Simulation summary

When a neutral Cr-on-Mn antisite in CrMnFeGa [F-43m] (32-atom cell, from the pure elements) is calculated with PBEsol, the defect formation energy is 0.49 eV.
When trigonal InCuAg4 [P3m1] is calculated with MACE-MPA-0 (machine-learned potential), the volume is 18.2 Å³ per atom.
When Cl substituting for C (site 3 of 8) in 24R-SiC (3.12% Cl) is calculated with HSE06, the calculated gap between filled and empty levels is 0.000 eV.
When a neutral missing As atom in rhombohedral Rh3Ca2As [R-3m] (24-atom cell) is calculated with SG4, the density of states within about 0.4 eV of the Fermi level is 0.647 states/eV per atom.
Measurements on S (Fddd) find a band gap of 2.5 eV. We ran RS-DDH on S [P212121] and found that its calculated widest gap near the Fermi level is 2.924 eV and its calculated gap between filled and empty levels is 2.924 eV.
We ran r2SCAN on Sb substituting for Hf (site 1 of 2) in Pb3Hf2TiO9 [P3m1] (1 in 4) and found that its net spin moment of the cell is 1.001 μB and its largest spin moment on one atom is 0.260 μB.
When Sn substituting for Al in Ag7Al [Fm-3m] (1 in 4) is calculated with LDA (remark: doubtful: it includes the strain energy of another functional's geometry), the substitution energy is 0.29 eV.
When Fe2Pt2Ni3 [C2/m] is calculated with r2SCAN, the density of states within about 0.4 eV of the Fermi level is 0.913 states/eV per atom, the spin polarisation near the Fermi level is -66.47 % and the largest spin moment on one atom is 3.019 μB.
We ran r2SCAN on monoclinic GaRh18La3Si11 [C2] and found that its density of states within about 0.4 eV of the Fermi level is 0.351 states/eV per atom.
When the (100) surface of Co2NiAl [I-4m2] (5.4 Å film) is calculated with r2SCAN, the calculated band gap is 0.00 eV.
When S substituting for F in SrY2F8 [P4/mmm] (1 in 24) is calculated with B3PW91, the calculated widest gap near the Fermi level is 3.726 eV, the calculated gap between filled and empty levels is 2.811 eV, the net spin moment of the cell is 1 μB and the largest spin moment on one atom is 0.537 μB.
When the (101) face of tetragonal Au3Ca2Sr [P4/mmm] (10.3 Å film) is calculated with WC, the surface energy is 1.14 J/m².